Relaxed structures from a DFT study of C2H6 adsorbed on GaN(0001), with NH2 on three in four of the top Ga atoms and NH3 on the rest

They can include metastable forms and reference structures, such as a clean host or a free molecule. Learned potentials proposed many of the starting structures, and made any amorphous part.

A slab (C2Ga48H42N60), relaxed in r2SCAN+rVV10 with the first 57 atoms held:
152
Lattice="11.0056 0 0 -5.5028 9.5311 0 0 0 33" pbc="T T F"
H 1.828 0.011 5
H -0.904 1.588 5
H 1.828 3.165 5
H 7.331 3.188 5
H 4.598 4.766 5
H 7.33 6.342 5
H 1.827 6.365 5
H -0.904 7.942 5
H 1.828 9.52 5
N 7.339 0.003 6.02
N 4.586 1.588 5.954
N 10.085 1.588 6.02
N 1.836 3.18 6.02
N 7.339 3.174 6.02
N -0.917 4.766 5.954
N 4.582 4.766 6.02
N -3.667 6.357 6.02
N 1.836 6.351 6.02
N -0.921 7.942 6.02
N 4.586 7.943 5.954
N -3.667 9.528 6.02
Ga 3.708 0.068 6.603
Ga 0.917 1.588 6.64
Ga 6.341 1.589 6.604
Ga 3.708 3.109 6.603
Ga -1.795 3.245 6.604
Ga 0.839 4.766 6.603
Ga 6.42 4.766 6.64
Ga -1.795 6.286 6.603
Ga 3.708 6.422 6.603
Ga 0.917 7.943 6.64
Ga 6.342 7.943 6.603
Ga 3.708 9.463 6.604
N 3.668 0 8.56
N 9.171 0 8.56
N 0.917 1.589 8.56
N 6.42 1.589 8.56
N -1.834 3.177 8.56
N 3.668 3.177 8.56
N 0.917 4.766 8.56
N 6.42 4.766 8.56
N -1.834 6.354 8.56
N 3.668 6.354 8.56
N -4.586 7.943 8.56
N 0.917 7.943 8.56
Ga 1.834 0 9.198
Ga 7.337 0 9.198
Ga -0.917 1.589 9.198
Ga 4.586 1.589 9.198
Ga 1.834 3.177 9.198
Ga 7.337 3.177 9.198
Ga -0.917 4.766 9.198
Ga 4.586 4.766 9.198
Ga -3.668 6.354 9.198
Ga 1.834 6.354 9.198
Ga -0.917 7.943 9.198
Ga 4.586 7.943 9.198
N 1.835 0.003 11.144
N -0.912 1.586 11.137
N 4.586 1.587 11.146
N 1.83 3.172 11.136
N 7.337 3.183 11.138
N -0.919 4.766 11.146
N 4.592 4.765 11.136
N 1.832 6.36 11.136
N 7.333 6.354 11.144
N -0.915 7.94 11.144
N 4.587 7.944 11.146
N 1.829 9.529 11.137
Ga 9.164 0.005 11.782
Ga 0.916 1.587 11.803
Ga 6.427 1.593 11.782
Ga 3.665 3.182 11.776
Ga 9.171 3.169 11.782
Ga 0.923 4.767 11.776
Ga 6.421 4.766 11.804
Ga 3.666 6.349 11.777
Ga -1.84 6.356 11.791
Ga -4.582 7.947 11.792
Ga 0.917 7.944 11.803
Ga -1.833 9.527 11.79
N 9.156 0.005 13.723
N 0.916 1.586 13.742
N 6.432 1.6 13.723
N 3.663 3.186 13.714
N 9.175 3.162 13.723
N 0.927 4.768 13.714
N 6.422 4.767 13.744
N 3.665 6.345 13.715
N -1.845 6.351 13.745
N 0.915 7.944 13.742
N -4.584 7.954 13.746
N -1.826 9.526 13.744
Ga 4.592 1.603 14.285
Ga -0.909 4.754 14.284
Ga 4.57 7.942 14.286
Ga 1.844 0.015 14.404
Ga 7.323 0.003 14.399
Ga 10.093 1.576 14.399
Ga 1.831 3.179 14.389
Ga 7.346 3.188 14.399
Ga 4.585 4.763 14.393
Ga 1.837 6.355 14.393
Ga 7.32 6.356 14.406
Ga -0.91 7.929 14.402
N 7.179 0.074 16.313
N 1.987 0.165 16.307
N 10.105 1.415 16.313
N 4.644 1.698 16.276
N 1.732 3.192 16.301
N 7.479 3.277 16.314
N -0.855 4.655 16.274
N 4.619 4.668 16.306
N 1.899 6.439 16.305
N 7.121 6.402 16.309
N -0.849 7.738 16.303
N 4.463 7.94 16.277
H 4.689 2.703 16.538
H -0.007 4.111 16.531
H 3.568 7.48 16.538
H 5.485 1.184 16.589
H 3.786 1.285 16.65
H 1.848 2.215 16.582
H -1.72 4.183 16.586
H 5.41 5.252 16.589
H 0.995 6.83 16.58
H 4.49 8.925 16.589
H 8.039 0.448 16.705
H -0.066 1.867 16.678
H 9.35 1.971 16.706
H 7.372 2.344 16.705
H 2.549 3.647 16.699
H 6.673 3.775 16.679
H 3.819 5.153 16.703
H 1.883 5.508 16.712
H -0.781 5.599 16.659
H -3.653 7.303 16.709
H 5.248 7.402 16.651
H -1.738 7.473 16.708
H 1.649 8.657 16.679
H -2.851 9.044 16.704
H 1.119 0.088 16.827
H 7.622 5.689 16.828
H -0.487 8.53 16.822
H 1.05 4.323 18.71
H -0.133 6.587 18.692
H -1.107 5.359 19.503
C 1.033 4.983 19.581
H 1.97 5.545 19.584
C -0.169 5.917 19.554
H -0.208 6.542 20.449
H 1.024 4.349 20.469

A slab (C2Ga48H42N60), relaxed in r2SCAN+rVV10 with the first 57 atoms held:
152
Lattice="11.0056 0 0 -5.5028 9.5311 0 0 0 33" pbc="T T F"
H 1.828 0.011 5
H -0.904 1.588 5
H 1.828 3.165 5
H 7.331 3.188 5
H 4.598 4.766 5
H 7.33 6.342 5
H 1.827 6.365 5
H -0.904 7.942 5
H 1.828 9.52 5
N 7.339 0.003 6.02
N 4.586 1.588 5.954
N 10.085 1.588 6.02
N 1.836 3.18 6.02
N 7.339 3.174 6.02
N -0.917 4.766 5.954
N 4.582 4.766 6.02
N -3.667 6.357 6.02
N 1.836 6.351 6.02
N -0.921 7.942 6.02
N 4.586 7.943 5.954
N -3.667 9.528 6.02
Ga 3.708 0.068 6.603
Ga 0.917 1.588 6.64
Ga 6.341 1.589 6.604
Ga 3.708 3.109 6.603
Ga -1.795 3.245 6.604
Ga 0.839 4.766 6.603
Ga 6.42 4.766 6.64
Ga -1.795 6.286 6.603
Ga 3.708 6.422 6.603
Ga 0.917 7.943 6.64
Ga 6.342 7.943 6.603
Ga 3.708 9.463 6.604
N 3.668 0 8.56
N 9.171 0 8.56
N 0.917 1.589 8.56
N 6.42 1.589 8.56
N -1.834 3.177 8.56
N 3.668 3.177 8.56
N 0.917 4.766 8.56
N 6.42 4.766 8.56
N -1.834 6.354 8.56
N 3.668 6.354 8.56
N -4.586 7.943 8.56
N 0.917 7.943 8.56
Ga 1.834 0 9.198
Ga 7.337 0 9.198
Ga -0.917 1.589 9.198
Ga 4.586 1.589 9.198
Ga 1.834 3.177 9.198
Ga 7.337 3.177 9.198
Ga -0.917 4.766 9.198
Ga 4.586 4.766 9.198
Ga -3.668 6.354 9.198
Ga 1.834 6.354 9.198
Ga -0.917 7.943 9.198
Ga 4.586 7.943 9.198
N 1.836 0.004 11.144
N -0.912 1.586 11.137
N 4.586 1.587 11.147
N 1.83 3.172 11.137
N 7.337 3.183 11.138
N -0.919 4.766 11.146
N 4.592 4.764 11.136
N 1.831 6.36 11.136
N 7.334 6.354 11.144
N -0.915 7.94 11.145
N 4.587 7.944 11.146
N 1.829 9.528 11.137
Ga 9.164 0.005 11.78
Ga 0.917 1.588 11.804
Ga 6.427 1.593 11.783
Ga 3.665 3.182 11.778
Ga 9.171 3.169 11.782
Ga 0.923 4.767 11.777
Ga 6.421 4.766 11.803
Ga 3.666 6.348 11.775
Ga -1.839 6.356 11.791
Ga -4.581 7.947 11.79
Ga 0.917 7.944 11.804
Ga -1.833 9.526 11.792
N 9.155 0.006 13.72
N 0.917 1.586 13.743
N 6.432 1.6 13.724
N 3.662 3.185 13.716
N 9.175 3.161 13.724
N 0.927 4.767 13.715
N 6.422 4.767 13.743
N 3.664 6.344 13.712
N -1.844 6.35 13.745
N 0.915 7.944 13.743
N -4.583 7.954 13.743
N -1.825 9.524 13.747
Ga 4.592 1.603 14.287
Ga -0.908 4.753 14.286
Ga 4.571 7.942 14.276
Ga 1.844 0.014 14.406
Ga 7.323 0.003 14.399
Ga 10.093 1.575 14.399
Ga 1.832 3.179 14.394
Ga 7.346 3.188 14.4
Ga 4.585 4.763 14.394
Ga 1.838 6.355 14.392
Ga 7.32 6.355 14.403
Ga -0.909 7.927 14.406
N 7.181 0.074 16.314
N 1.984 0.162 16.309
N 10.101 1.415 16.314
N 4.645 1.699 16.278
N 1.733 3.196 16.306
N 7.48 3.279 16.313
N -0.852 4.661 16.277
N 4.62 4.671 16.307
N 1.905 6.432 16.306
N 7.119 6.407 16.305
N -0.848 7.729 16.309
N 4.457 7.941 16.26
H 4.693 2.704 16.538
H -0.005 4.118 16.538
H 3.563 7.477 16.518
H 5.485 1.184 16.591
H 1.841 2.219 16.588
H -1.718 4.192 16.59
H 5.411 5.256 16.589
H -0.778 5.611 16.65
H 1.004 6.826 16.588
H 5.24 7.406 16.642
H 4.48 8.924 16.577
H 8.042 0.449 16.704
H 3.787 1.289 16.654
H -0.066 1.856 16.681
H 9.351 1.979 16.705
H 7.372 2.347 16.706
H 2.555 3.643 16.702
H 6.674 3.779 16.679
H 3.82 5.156 16.703
H 1.88 5.495 16.7
H -3.659 7.313 16.695
H -1.744 7.482 16.71
H 1.652 8.657 16.681
H -2.844 9.051 16.706
H 1.12 0.071 16.833
H 7.624 5.7 16.829
H -0.477 8.518 16.827
H 6.208 7.716 18.834
H 3.736 7.121 18.876
H 5.219 9.179 18.927
C 5.497 8.264 19.459
C 4.276 7.413 19.779
H 4.558 6.497 20.302
H 3.574 7.954 20.417
H 6.024 8.562 20.367

A slab (C2Ga48H42N60), relaxed in r2SCAN+rVV10 with the first 57 atoms held:
152
Lattice="11.0056 0 0 -5.5028 9.5311 0 0 0 33" pbc="T T F"
H 1.828 0.011 5
H -0.904 1.588 5
H 1.828 3.165 5
H 7.331 3.188 5
H 4.598 4.766 5
H 7.33 6.342 5
H 1.827 6.365 5
H -0.904 7.942 5
H 1.828 9.52 5
N 7.339 0.003 6.02
N 4.586 1.588 5.954
N 10.085 1.588 6.02
N 1.836 3.18 6.02
N 7.339 3.174 6.02
N -0.917 4.766 5.954
N 4.582 4.766 6.02
N -3.667 6.357 6.02
N 1.836 6.351 6.02
N -0.921 7.942 6.02
N 4.586 7.943 5.954
N -3.667 9.528 6.02
Ga 3.708 0.068 6.603
Ga 0.917 1.588 6.64
Ga 6.341 1.589 6.604
Ga 3.708 3.109 6.603
Ga -1.795 3.245 6.604
Ga 0.839 4.766 6.603
Ga 6.42 4.766 6.64
Ga -1.795 6.286 6.603
Ga 3.708 6.422 6.603
Ga 0.917 7.943 6.64
Ga 6.342 7.943 6.603
Ga 3.708 9.463 6.604
N 3.668 0 8.56
N 9.171 0 8.56
N 0.917 1.589 8.56
N 6.42 1.589 8.56
N -1.834 3.177 8.56
N 3.668 3.177 8.56
N 0.917 4.766 8.56
N 6.42 4.766 8.56
N -1.834 6.354 8.56
N 3.668 6.354 8.56
N -4.586 7.943 8.56
N 0.917 7.943 8.56
Ga 1.834 0 9.198
Ga 7.337 0 9.198
Ga -0.917 1.589 9.198
Ga 4.586 1.589 9.198
Ga 1.834 3.177 9.198
Ga 7.337 3.177 9.198
Ga -0.917 4.766 9.198
Ga 4.586 4.766 9.198
Ga -3.668 6.354 9.198
Ga 1.834 6.354 9.198
Ga -0.917 7.943 9.198
Ga 4.586 7.943 9.198
N 1.836 0.003 11.145
N -0.912 1.586 11.138
N 4.586 1.587 11.146
N 1.83 3.172 11.136
N 7.337 3.183 11.138
N -0.92 4.766 11.146
N 4.593 4.765 11.136
N 1.832 6.36 11.136
N 7.334 6.354 11.145
N -0.916 7.94 11.144
N 4.588 7.944 11.146
N 1.829 9.529 11.137
Ga 9.164 0.005 11.782
Ga 0.917 1.588 11.804
Ga 6.427 1.593 11.782
Ga 3.665 3.182 11.777
Ga 9.171 3.169 11.782
Ga 0.923 4.766 11.776
Ga 6.421 4.766 11.804
Ga 3.667 6.349 11.776
Ga -1.84 6.356 11.792
Ga -4.581 7.947 11.792
Ga 0.916 7.944 11.803
Ga -1.833 9.526 11.792
N 9.156 0.005 13.723
N 0.917 1.587 13.743
N 6.432 1.6 13.723
N 3.662 3.185 13.715
N 9.175 3.162 13.723
N 0.926 4.767 13.713
N 6.422 4.767 13.743
N 3.666 6.345 13.713
N -1.845 6.351 13.746
N 0.914 7.945 13.741
N -4.584 7.954 13.746
N -1.825 9.524 13.746
Ga 4.592 1.603 14.286
Ga -0.909 4.754 14.286
Ga 4.571 7.941 14.285
Ga 1.844 0.015 14.405
Ga 7.323 0.003 14.399
Ga 10.093 1.575 14.399
Ga 1.832 3.18 14.392
Ga 7.346 3.188 14.4
Ga 4.585 4.763 14.392
Ga 1.837 6.356 14.386
Ga 7.32 6.356 14.406
Ga -0.909 7.927 14.406
N 7.178 0.072 16.313
N 1.986 0.165 16.308
N 10.105 1.415 16.313
N 4.645 1.697 16.277
N 1.734 3.195 16.305
N 7.479 3.277 16.313
N -0.854 4.659 16.276
N 4.619 4.666 16.305
N 1.902 6.436 16.295
N 7.117 6.403 16.308
N -0.849 7.73 16.309
N 4.461 7.938 16.277
H 4.691 2.703 16.538
H -0.008 4.114 16.535
H 3.566 7.476 16.533
H 5.485 1.183 16.589
H 1.847 2.217 16.585
H -1.72 4.189 16.59
H 5.408 5.251 16.59
H 1 6.825 16.581
H 4.487 8.923 16.59
H 8.038 0.447 16.705
H 3.787 1.285 16.651
H -0.066 1.866 16.679
H 9.35 1.971 16.706
H 7.373 2.345 16.705
H 2.554 3.645 16.702
H 6.671 3.774 16.679
H 3.817 5.148 16.702
H 1.884 5.501 16.694
H -0.777 5.605 16.657
H -3.656 7.304 16.708
H 5.246 7.399 16.651
H -1.743 7.476 16.709
H 1.65 8.655 16.678
H -2.851 9.045 16.705
H 1.119 0.087 16.827
H 7.617 5.689 16.828
H -0.483 8.521 16.828
H 1.03 4.508 18.759
H 2.997 6.114 18.852
H 0.504 6.157 19.102
C 1.085 5.317 19.491
C 2.528 5.723 19.758
H 3.123 4.876 20.103
H 0.593 4.969 20.402
H 2.588 6.503 20.519

A slab (C2Ga48H42N60), relaxed in r2SCAN+rVV10 with the first 57 atoms held:
152
Lattice="11.0056 0 0 -5.5028 9.5311 0 0 0 33" pbc="T T F"
H 1.828 0.011 5
H -0.904 1.588 5
H 1.828 3.165 5
H 7.331 3.188 5
H 4.598 4.766 5
H 7.33 6.342 5
H 1.827 6.365 5
H -0.904 7.942 5
H 1.828 9.52 5
N 7.339 0.003 6.02
N 4.586 1.588 5.954
N 10.085 1.588 6.02
N 1.836 3.18 6.02
N 7.339 3.174 6.02
N -0.917 4.766 5.954
N 4.582 4.766 6.02
N -3.667 6.357 6.02
N 1.836 6.351 6.02
N -0.921 7.942 6.02
N 4.586 7.943 5.954
N -3.667 9.528 6.02
Ga 3.708 0.068 6.603
Ga 0.917 1.588 6.64
Ga 6.341 1.589 6.604
Ga 3.708 3.109 6.603
Ga -1.795 3.245 6.604
Ga 0.839 4.766 6.603
Ga 6.42 4.766 6.64
Ga -1.795 6.286 6.603
Ga 3.708 6.422 6.603
Ga 0.917 7.943 6.64
Ga 6.342 7.943 6.603
Ga 3.708 9.463 6.604
N 3.668 0 8.56
N 9.171 0 8.56
N 0.917 1.589 8.56
N 6.42 1.589 8.56
N -1.834 3.177 8.56
N 3.668 3.177 8.56
N 0.917 4.766 8.56
N 6.42 4.766 8.56
N -1.834 6.354 8.56
N 3.668 6.354 8.56
N -4.586 7.943 8.56
N 0.917 7.943 8.56
Ga 1.834 0 9.198
Ga 7.337 0 9.198
Ga -0.917 1.589 9.198
Ga 4.586 1.589 9.198
Ga 1.834 3.177 9.198
Ga 7.337 3.177 9.198
Ga -0.917 4.766 9.198
Ga 4.586 4.766 9.198
Ga -3.668 6.354 9.198
Ga 1.834 6.354 9.198
Ga -0.917 7.943 9.198
Ga 4.586 7.943 9.198
N 1.835 0.003 11.144
N -0.912 1.586 11.138
N 4.586 1.587 11.146
N 1.83 3.172 11.136
N 7.337 3.183 11.137
N -0.919 4.766 11.146
N 4.592 4.765 11.136
N 1.832 6.36 11.136
N 7.334 6.354 11.145
N -0.915 7.939 11.144
N 4.587 7.944 11.146
N 1.829 9.528 11.137
Ga 9.164 0.004 11.782
Ga 0.917 1.587 11.804
Ga 6.428 1.593 11.78
Ga 3.664 3.183 11.775
Ga 9.171 3.169 11.782
Ga 0.923 4.767 11.777
Ga 6.421 4.766 11.804
Ga 3.666 6.349 11.777
Ga -1.84 6.356 11.792
Ga -4.582 7.947 11.792
Ga 0.916 7.944 11.804
Ga -1.834 9.525 11.79
N 9.155 0.005 13.724
N 0.917 1.586 13.743
N 6.433 1.6 13.721
N 3.661 3.187 13.711
N 9.175 3.161 13.724
N 0.927 4.768 13.715
N 6.422 4.767 13.743
N 3.665 6.345 13.715
N -1.845 6.35 13.746
N 0.915 7.944 13.743
N -4.584 7.954 13.746
N -1.826 9.523 13.743
Ga 4.591 1.603 14.276
Ga -0.908 4.753 14.286
Ga 4.57 7.941 14.286
Ga 1.844 0.015 14.405
Ga 7.322 0.003 14.398
Ga 10.093 1.575 14.4
Ga 1.832 3.18 14.392
Ga 7.346 3.188 14.4
Ga 4.584 4.762 14.393
Ga 1.837 6.355 14.393
Ga 7.319 6.355 14.405
Ga -0.91 7.928 14.405
N 7.177 0.074 16.313
N 1.985 0.164 16.308
N 10.104 1.415 16.314
N 4.652 1.695 16.26
N 1.732 3.195 16.304
N 7.477 3.278 16.314
N -0.853 4.66 16.277
N 4.619 4.668 16.307
N 1.901 6.432 16.306
N 7.117 6.403 16.308
N -0.851 7.732 16.309
N 4.461 7.939 16.277
H 4.699 2.698 16.526
H -0.006 4.117 16.538
H 3.568 7.477 16.539
H 5.496 1.18 16.566
H 3.8 1.284 16.646
H 1.844 2.218 16.584
H -1.719 4.191 16.59
H 5.409 5.255 16.587
H 1 6.826 16.588
H 4.487 8.925 16.59
H 8.036 0.448 16.707
H -0.067 1.865 16.679
H 9.35 1.972 16.706
H 7.374 2.346 16.708
H 2.551 3.643 16.705
H 6.669 3.774 16.679
H 3.818 5.154 16.7
H 1.879 5.496 16.701
H -0.779 5.609 16.652
H -3.656 7.305 16.706
H 5.248 7.402 16.651
H -1.747 7.478 16.706
H 1.646 8.657 16.679
H -2.85 9.049 16.709
H 1.117 0.085 16.827
H 7.616 5.69 16.828
H -0.487 8.521 16.83
H 3.913 3.03 18.839
H 5.299 0.899 18.932
H 2.859 1.616 18.856
C 3.601 2.17 19.437
C 4.788 1.294 19.814
H 3.096 2.555 20.325
H 4.479 0.442 20.422
H 5.527 1.856 20.388
